Calculated properties

rev-vdW-DF2//r2SCAN+rVV10 gives the reaction O-Ga(NMe2)2* + H → O-Ga(NMe2)* + HNMe2 (ligand's removal by a hydrogen atom; following O-H* + Ga(NMe2)3 → O-Ga(NMe2)2* + HNMe2; the grafted Ga is bonded to one O and one OH of the surface) on α-cristobalite SiO2(101) with 4.9 single silanols per nm² (1.63 nm² cell) (remark: not checked against measurements) an adsorption energy of the reactant before it reacts (negative values mean binding) of -0.10 eV, a reaction energy ΔE, separated reactants → separated products of -1.05 eV, an E_rxn with the gaseous product still adsorbed, relative to the separated reactants of -1.90 eV and an energy cost of desorbing the gaseous product from the surface of 0.85 eV.